DFT results

dimerized Si(100)-(2×1) surface saturated with one Cl atom per dimer atom, reaction Ge2H6 → GeH2(GeH3)* + H* (opening one of the surface's Si-Si bonds), 1.18 nm² cell
functional: HSE06-D3(BJ)//r2SCAN+rVV10
remark: r2SCAN+rVV10 missed its lab check on barriers; a lower path may exist
activation energy from the adsorbed state: 2.09 eV
ΔETS (vs. separated reactants): 1.76 eV

α-cristobalite SiO2(101) with 4.9 Si-H per nm², etch step (*O)3SiH + HCl(g) → (*O)3SiCl + H2(g) (HCl replacing H), 1.63 nm² cell
functional: r2SCAN+rVV10
remark: this method missed its lab check on barriers
activation barrier relative to the adsorbed reactants: 1.70 eV
transition state energy ETS referenced to the free reactants: 1.43 eV
reverse barrier from the adsorbed products: 2.45 eV
effective barrier (largest energy rise from an earlier to a later state along the pathway, including desorption): 1.70 eV

porous OSG low-k dielectric (SiCOH) with Si:CH3 = 3:2 (represented by Si27C18O45H54), reaction Si-CH3 + HF → Si-F + CH4 of one molecule with one Si-CH3 bond, at the bond with the lowest transition state found
functional: rev-vdW-DF2 on r2SCAN+rVV10 geometries
remark: barely checked against measurements; the glass is a bond-switching model; probably about 0.2 eV too low, to judge by coupled cluster on molecules
ETS − E(lowest state of the molecule beside the bond): 1.72 eV

amorphous HfO2 with 6.7 OH per nm², reaction C4H12NSi* + H2 → C4H13NSi + H* at a full inhibitor layer of bis(dimethylamino)dimethylsilane (bound by SiMe2(NMe2)2 + H* → SiC4H12N* + C2H7N; 1.7 per nm²), 1.19 nm² cell
functional: optB88-vdW//r2SCAN+rVV10
remark: r2SCAN+rVV10 missed its lab check on layers' densities and losses; from a constrained structure, not a true saddle; one patch of a glass that a learned potential made
activation energy from the adsorbed state: 2.73 eV
ΔETS (vs. separated reactants): 2.63 eV

H-terminated Si0.5Ge0.5(100)-(2×1) with one H per dimer atom, reaction Si-H* + ZrCl4 → Si-ZrCl3* + HCl (ligand exchange on a hydrogen-ended surface), 1.22 nm² cell
functional: RPBE//r2SCAN+rVV10
remark: not checked against measurements; one random arrangement of the alloy
activation barrier relative to the adsorbed state: 1.65 eV
relative energy of the transition state (zero = separated reactants): 2.13 eV
reverse barrier from the adsorbed products: 0.21 eV
overall reaction barrier, maximum energy rise from any state to a subsequent state, including product desorption: 2.13 eV

hydroxylated anatase TiO2(001) surface with 4.7 terminal OH per square nanometre, etch step HBr(g) → Br (on 1 Ti) + H (on 1 O) (HBr splitting its H-Br bond, starting over Ti and O), 1.28 nm² cell
functional: rev-vdW-DF2//r2SCAN+rVV10
remark: not checked against measurements
activation barrier relative to the adsorbed state: 0.18 eV
apparent activation barrier relative to the separated reactants: -0.05 eV
Eb,rev: 0.32 eV
largest cumulative energy rise between any state and a later one on the reaction pathway: 0.18 eV

H/Ge(001)-(2×1), reaction H* + H* → H2(g) (recombinative desorption) at the two atoms of one dimer (Ge-H and Ge-H), 2.56 nm² cell
functional: rev-vdW-DF2//r2SCAN+rVV10
remark: r2SCAN+rVV10 missed its lab check on barriers
reaction barrier: 1.83 eV
reverse barrier from the adsorbed products: 0.92 eV

bare wurtzite ZnO(10-10), reaction HfCl4 → HfCl3* + Cl* (dissociative adsorption), 1.34 nm² cell
functional: HSE06-D3(BJ)//r2SCAN+rVV10
remark: r2SCAN+rVV10 missed its lab check on barriers
activation barrier relative to the adsorbed state: 0.41 eV
relative energy of the transition state (zero = separated reactants): -3.82 eV
energy barrier of the reverse step: 0.13 eV

H-covered 4H-SiC(0001) with bilayer steps, reaction Al(CH3)3(g) + H* → Al(CH3)2* + CH4(g) (exchange with a surface group; the two bonds swap partners) at a surface C atom at a step's edge, 2.62 nm² cell
functional: RPBE//r2SCAN+rVV10
remark: not checked against measurements
activation barrier relative to the adsorbed state: 2.00 eV
relative energy of the transition state (zero = separated reactants): 2.15 eV
reverse barrier from the adsorbed products: 2.08 eV
overall reaction barrier, maximum energy rise from any state to a subsequent state, including product desorption: 2.15 eV

β-Si3N4(0001) terminated with 6.0 NH2 and 6.0 NH groups per nm², reaction N-H* + SiMe3Cl → N-SiMe3* + HCl (first ligand exchange), 1.50 nm² cell
functional: ωB97M-V//r2SCAN+rVV10
remark: r2SCAN+rVV10 missed its lab check on barriers
activation barrier relative to the adsorbed state: 1.10 eV
relative energy of the transition state (zero = separated reactants): 0.63 eV
reverse barrier height with respect to an intermediate: 0.53 eV
overall reaction barrier, maximum energy rise from any state to a subsequent state, including product desorption: 1.10 eV

bare (100) face of TiN, reaction [C2H5O]* + Ru(EtCp)2 → EtCp* + [C2H5O]Ru(EtCp) (Ru(EtCp)2 = bis(ethylcyclopentadienyl)ruthenium) at a full inhibitor layer of ethanol (bound by EtOH → C2H5O* + ½ H2; 6.7 per nm²), less one molecule per cell,, 1.78 nm² cell
functional: rev-vdW-DF2//r2SCAN+rVV10
remark: not checked against measurements; a lower path may exist; from a constrained structure, not a true saddle; its electronic state is in doubt
activation energy from the adsorbed state: 6.27 eV

a-Al2O3 (7.2 OH/nm²), reaction O-H* + Mo(PhEt)2 → O-Mo(PhEt)(PhEt·H)* (Mo(PhEt)2 = bis(ethylbenzene)molybdenum) at a full inhibitor layer of (dimethylamino)trimethylsilane (bound by SiMe3(NMe2) + H* → SiC3H9* + C2H7N; 2.7 per nm²), 1.11 nm² cell
functional: HSE06-D3(BJ)//r2SCAN+rVV10
remark: not checked against measurements; a spectator ligand has slipped on or left its metal; crowded by its periodic images; one patch of a glass that a learned potential made; the slab has a lower form
activation energy from the adsorbed state: 4.53 eV

bare Mo(110), reaction MoCl5 → MoCl4* + Cl* at a full inhibitor layer of methanethiol (bound by MeSH → CH3S* + ½ H2; 7.8 per nm²), 1.54 nm² cell
functional: r2SCAN+rVV10
remark: not checked against measurements; an unconfirmed saddle; the adsorbed precursor is ionized, so this holds only at about one per cell
activation energy from the adsorbed state: 1.29 eV